Calculated properties

B diffusion along the (20-21)[1-210] symmetric tilt grain boundary in hcp Ru by r²SCAN (remark: this method missed its lab check) → energy of substitutional B above the most favourable B configuration there 0.93 eV, relative energy of interstitial B, referenced to the most stable B state there 0.00 eV
B diffusion along the coincidence interface of Mo(110) with Si-terminated 3C-SiC(111), commensurate 6:5 interface supercell, rotated 19.5°, SiC strained 2.3%/0.2% by RPBE (remark: the same calculation in r2SCAN missed its lab check; an idealized interface) → energy of substitutional B above the most favourable B configuration there 0.60 eV